Computed values

formula  space group  method  DOS within ~0.2 eV of EF [states/eV per atom]
cubic NbAgCu4  F-43m  MS-B86bl  0.446
tetragonal CaLa2Ga3  P4/mmm  PBEsol  0.812